RPBE//r2SCAN+rVV10 gives the reaction O(surface) + 2 HF(g) → 2 F(surface) + H2O(g) on F-terminated MgO(111) (initial bridging fluorine coverage 13.1 nm⁻²) with 4.4 O per nm² exchanged for 2 F each (0.92 nm² cell) (remark: not checked against measurements; a rebuilt layer, which a real surface needn't reach) an average reaction energy from zero to this coverage of -1.65 eV and an average ΔE of reaction over the coverage range from 3.3 per nm² to the present coverage of -2.44 eV.